Simulation summary

- a-SiO2 (4.1 OH/nm²), band of the Si-O stretch of OH bonded to Si (mixed with the motion of the slab's own bonds; the lower in wavenumber of 2 such; 4 modes per cell) at the reacting site before the step O-H* + SiMe3(OEt) → O-SiMe2(OEt)* + CH4, 1.5 nm² cell: r2SCAN+rVV10 (remark: such values missed their lab check in r2SCAN+rVV10; one small patch, and a learned potential made the glass) position of the band's lowest-lying mode in the harmonic approximation 917 cm-1, max. harmonic freq. in the band 998 cm-1, harmonic vibrational frequency for an electric field normal to the surface 992 cm-1, harmonic wavenumber for an electric field parallel to the surface 952 cm-1
- Ru(0001) with hcp-site O at one-quarter-monolayer coverage in a (2×2) arrangement, band of the symmetric C-H stretch of CH3 bonded to N (6 modes per cell) at the reacting site after the step Ti(NMe2)4 → Ti(NMe2)3* + NMe2*, 1.0 nm² cell: r2SCAN+rVV10 (remark: such values missed their lab check in r2SCAN+rVV10; the product may have lower forms) position of the band's lowest-lying mode in the harmonic approximation 2913 cm-1, max. harmonic freq. in the band 2946 cm-1
- Ir(111) with no preadsorbed species, band of the antisymmetric C-H stretch of CH3 bonded to Ir (2 modes per cell) at the reacting site after the step SiMe3* → SiMe2* + Me* (earlier: SiMe3(NMe2) dissociates at its bond to NMe2), 1.0 nm² cell: r2SCAN+rVV10 (remark: such values missed their lab check in r2SCAN+rVV10; the product may have lower forms) position of the band's lowest-lying mode in the harmonic approximation 3087 cm-1, max. harmonic freq. in the band 3099 cm-1